- Bi4Se2S [R-3m], at 1.5 GPa: r2SCAN+D3(BJ) (remark: without LO-TO splitting) top zone-centre optical mode 221 cm-1
- Lu₂O₂Te [P3̄m1], +1% biaxial strain in (101̄0), no Poisson relaxation: DFT-HSE06 calculated band gap Eg 0.92 eV
- I₆LuSb [C2], biaxially strained by -1% in the (001) plane: r2SCAN+D3(BJ) unit-cell parameter a 7.379 Å, lattice parameter b 12.78 Å, lattice constant c 7.415 Å, density 5.324 g/cc, average nearest-neighbor distance 2.974 Å, shortest center-to-vertex distance in the Lu coordination polyhedron 2.967 Å
- CdMgO₄Zn₂ [R3m]: SevenNet-l3i5 (machine-learned potential) min. optical phonon freq. at Γ (imag. as negative) 46.45 cm-1